Computed values

Within r2SCAN, Rb4Pb3P4S15 (space group P1) is found to have a volume of 29.8 Å³/atom.
TiSiB (space group Pnma) was studied in r2SCAN, where its volume equals 10.8 Å³/atom.
Within r2SCAN, SrGe2 (space group Cmmm) is found to have a computed band gap of 0.00 eV.
Within PBE, LaBN2 (space group Cmce) is found to have a density of 6.59 g/cm³, an energy above competing phases of 273 meV/atom and a cohesive energy of 6.34 eV/atom.